Simulation summary

| crystal | case | functional | remark | ¹⁷O NMR quadrupolar coupling parameter C_Q [MHz] |
|---|---|---|---|---|
| amorphous InGaZnO4 (cooled at 3 K/ps) | O atom (bonded to 3 In and 1 Ga; 3.47 Å from the defect) at interstitial H (charge -1; as H on metal; nearest metals In at 1.8 Å, Ga at 1.9 Å, Ga at 2.5 Å, Ga at 2.8 Å and In at 3.8 Å) | LAK on r2SCAN geometries | such values missed their lab check; a learned potential made the glass; usually not the lowest form at this charge; includes a lasting rearrangement of the glass | -2.37 |